Computed values

compound  symmetry  method  result
Fe₄OF₇  P2₁, no. 4  HSE06  maximum absolute site-projected moment within Fe spheres 3.85 Bohr magnetons; maximum absolute site-projected moment within O spheres 0.18 Bohr magnetons
Hf5Mn4Pt  P4/mmm  r2SCAN  largest local spin moment inside an integration sphere 3.01 Bohr magnetons
TaKSiS₅  P-1, no. 2  r2SCAN  average net Bader charge per K atom 0.87 e; average net Bader charge per Ta atom 2.22 e; average net Bader charge per Si atom 2.69 e; average net Bader charge per S atom -1.16 e
Fe5Al4  I4/mmm  r2SCAN  shear modulus 61.0 GPa; Young's modulus (Y) 159 GPa; Poisson's ratio ν 0.31; ρ 5.53 g cm⁻³; modulus of hydrostatic compression 137 GPa; elastic anisotropy (universal index) 6.6
Rh₅Sc₂GeB₂  P4/mbm, no. 127  r2SCAN  magnitude of e²qQ/h at the Ge site 29.5 MHz; highest-frequency Ge NQR line 4.91 MHz; EFG Vzz (B) -0.47 ×10²¹ V/m²; (Vxx − Vyy)/Vzz at the B site 0.29; magnitude of e²qQ/h at the B site 0.460 MHz; highest-frequency B NQR line 0.233 MHz
ZrAgRbSeS₂  P2₁/m, no. 11  r2SCAN+rVV10  EFG Vzz (Rb) 2.86 ×10²¹ V/m²; (Vxx − Vyy)/Vzz at the Rb site 0.86; magnitude of e²qQ/h at the Rb site 9.24 MHz; highest-frequency Rb NQR line 5.16 MHz; EFG Vzz (Ag) -0.99 ×10²¹ V/m²; (Vxx − Vyy)/Vzz at the Ag site 0.48
PtCaP  P2₁3, no. 198  r2SCAN  real part of the dielectric constant at a wavelength of 633 nm 7.0; ε2 at 633 nm 14
Ta₂SrBaO₇  Immm, no. 71  r2SCAN  shear modulus 75.9 GPa; Young's modulus (Y) 191 GPa; Poisson's ratio ν 0.26; ρ 7.31 g cm⁻³; modulus of hydrostatic compression 122 GPa; elastic anisotropy (universal index) 0.96
C7H6N4O2  P21/c  r2SCAN+rVV10  volume per atom 8.9 Å3/atom
TiTcFeSb  F-43m  r2SCAN  energy spacing of the two uppermost valence bands 0.00 eV
ErNa₂SbTe₄  P2/m, no. 10  r2SCAN+rVV10  electron DOS effective mass 0.28 m₀; effective density of states at the conduction band edge at 300 K 3.7e+18 per cm³; gap to the next-higher conduction band 0.77 eV; hole effective mass mp* 0.35 m₀; hole DOS effective mass 0.46 m₀; 300 K effective density of valence-band states NV 7.9e+18 per cm³
AcRb₃O₃  Imma, no. 74  HSE06  calculated bandgap 2.07 eV
AlAc₂KO₅  I4/mcm, no. 140  r2SCAN  EFG Vzz (K) -2.62 ×10²¹ V/m²; (Vxx − Vyy)/Vzz at the K site 0.00; magnitude of e²qQ/h at the K site 3.82 MHz; highest-frequency K NQR line 1.91 MHz; EFG Vzz (Al) -2.15 ×10²¹ V/m²; (Vxx − Vyy)/Vzz at the Al site 0.00
In₈Ag₄Ca  I4/mmm, no. 139  r2SCAN  volume per atom 22.7 Å3/atom
NiMg₂K₃F₉  P-3m1, no. 164  r2SCAN+U  largest local spin moment inside an integration sphere 1.76 Bohr magnetons
InNi₂As  Pbcm, no. 57  r2SCAN  real part of the dielectric constant at a wavelength of 633 nm -4.8; ε2 at 633 nm 15